compound; symmetry; case; theory; remark; volume [Å³/atom]
BiO6SbSr; No. 149; -; PET-OMat-S (machine-learned potential); -; 15.9
K3ORb3Te2; No. 42; -; BEEF-vdW; -; 38.3
AgMg2Ti3; No. 123; -; DFT (r2SCAN); doubtful; 18.7
Al2CuTi; No. 99; -; DFT (r2SCAN); -; 14.7
C2GeSTi4; No. 187; -; DFT-PBEsol; -; 12.6
HgMgSe3Zn; No. 156; -; r2SCANh; -; 26.0
C2SiTi; No. 160; -; rev-vdW-DF2; -; 11.7
F2HLi; No. 194; -; DFT (r2SCAN); -; 8.3
Ca4ScGa5O13; I-4; -; DFT-PBEsol; doubtful: the cells may differ in a second way, such as a distortion that only some of them made, so their differences needn't come from the stated change; 15.3
Ag2BGaO4; No. 82; +1.5% isotropic strain within the (001) plane; DFT (r2SCAN); -; 11.3
C3Si2Ta; No. 156; -; hybrid DFT (HSE06); -; 11.6
ordered Mg0.5Cd2.5Zn2Sn; No. 139; -; DFT-PBEsol; -; 19.7